crystal; symmetry; system; method; remark; result
Si; -; Ti_i, charge +1, 3 unpaired electrons; r²SCAN + T-matrix; "not checked against measurements; leaves out scattering by the defect's spin or reorientation"; lowest phonon scattering resonance frequency (sharp or broad) from phase-shift analysis 7.1 THz
cleavage of the Si-C bond in SiF3-CH2F by aqueous HF2⁻, a cluster model for as-deposited and plasma-treated low-k dielectrics; -; 3 further explicit waters, etchant at 1 mol/L, associative path; ωB97M-V/C-PCM//B3LYP-D4; "this method missed its lab check; no saddle was found, so a constrained structure stands in for it"; Gibbs energy of activation for TS1 measured from the separated reactants (Si-F formation and H transfer, 25 °C) 34.1 kJ/mol
amorphous In-Zn mixed oxide with a molar In-to-Zn ratio of 1:3; -; "O atom (bonded to 2 In and 2 Zn; to 1 In and 3 Zn without the defect; 2.84 Å from the defect) at interstitial H (charge -1; as a hydroxyl; nearest metals Zn at 2.5 Å, Zn at 2.6 Å, Zn at 2.7 Å, Zn at 2.7 Å and Zn at 2.8 Å)"; r2SCAN; "not checked against measurements; a learned potential made the glass; it may ionize in a larger cell; metals trap two of the electrons, and in HSE06 such forms are almost never as stable as charge +1; includes a lasting rearrangement of the glass; without the cell's charged background, about 0.2 eV higher per unit of positive charge; with the core hole its sign may differ"; "initial-state chemical shift of the O 1s binding energy from its mean in the defect-free film -0.36 eV; O 1s binding energy shift without final-state effects, relative to the same atom in the absence of the defect -0.31 eV"
the reaction Ir(cod)(Cp)* → Ir(cyclo[CCH2CH2CHCHCH2CH2CH])(Cp)* + H* on Ir(211); -; cod: 1,5-cyclooctadiene; harmonic transition-state theory on RPBE//rev-vdW-DF2; "an adsorbate's ring lies on the surface, and has nearly left its metal; the barrier may be far too high, as the path may not begin at the reactant's lowest pose"; "log10(kf/s⁻¹) at 200 °C 2.2; log10(kf/s⁻¹) at 300 °C 4.1; log10(kf/s⁻¹) at 400 °C 5.4"
AuAl2; Fm-3m; Re_Al; r2SCAN; not checked against measurements; dissolution energy of Re with elemental bulk Re and Al as reference states 3.37 eV
gas-phase conversion of Nb(CH3)3Cl2 to Nb(HCOO)(CH3)2Cl2 via protonolysis by HCOOH with release of CH4; -; -; ωB97M-V//ωB97X-D3(BJ); this method missed its lab check on activation energies; activation enthalpy at 298 K relative to the separated reactants on the singlet surface 9.9 kJ/mol
amorphous In-Ga oxide (In:Ga = 1:5); -; "O atom (neighbours Ga at 1.80 Å (which has 4 O), Ga at 1.92 Å (5 O), In at 2.10 Å (5 O); 2.4 Å from the defect) at an O vacancy holding one H (charge -1; as H on metal; the missing O was bonded to 1 In and 2 Ga; nearest metals Ga at 1.6 Å, In at 1.7 Å, Ga at 2.2 Å, Ga at 3.3 Å and In at 3.4 Å)"; r2SCAN; "such values missed their lab check; a learned potential made the glass; metals trap two of the electrons, and in HSE06 such forms are almost never as stable as charge +1; includes a lasting rearrangement of the glass"; "¹⁷O NMR quadrupolar coupling parameter C_Q 5.16 MHz; electric field gradient asymmetry parameter 0.84"
isolated Sn adatom on Ni(111) at an A step (square microfacet); -; -; RPBE; -; "nearest-neighbor Ni distance at the step foot 2.61 Å; net Bader charge at the bottom of the step 0.38 e; Hirshfeld local magnetic moment magnitude at the bottom of the step 0.06 Bohr magnetons"